DFT results

AgBGeO4 (space group #82) by optB86b-vdW (remark: doubtful: it includes the strain energy of another functional's geometry) → ΔH_f -1.68 eV/atom
Y2O3 (space group C2/m) by HISS → calculated E_gap 6.56 eV; vs measured: Y2O3 (Ia-3): band gap = 5.6 eV (approximate value)
pyrochlore lutetium digermanate (space group #227), Sb-on-Ge substitution, 1 of 8 replaced by DFT-r2SCAN → cell parameter a 9.905 angstrom, average bond length at the dopant site (6 nearest neighbors) 2.070 angstrom, ΔV_atom/V_atom 2.786 %
NiPd7Cu4Sn4 (space group #215) by DFT-r2SCAN → mass density 10.49 g/cm3, average nearest-neighbor distance 2.670 angstrom, cell parameter a 6.237 angstrom, average distance from Ni to its 8 nearest neighbors 2.640 angstrom, average distance from Pd to its 8 nearest neighbors 2.710 angstrom
Y3FeAg(010) (space group #11), slab thickness = 3.8 Å by DFT-r2SCAN → average nearest-neighbor distance 2.555 angstrom, film thickness (nucleus to nucleus) 2.503 angstrom, shortest interatomic contact 2.096 angstrom
Ge2SbTe4 (space group P-1), I substituting for Te (5-fold site), 1 in 20 by DFT-HSE06 → electronic density of states near the Fermi level (within about 0.4 eV) 0.310 states/eV per atom
Pt9Ag2Au4 (space group #2) by DFT-PBEsol → ΔH_f 0.01 eV/atom
CoRhF6(11-20) (space group #148), slab thickness = 9.9 Å by DFT-r2SCAN → VBM depth below vacuum 7.76 eV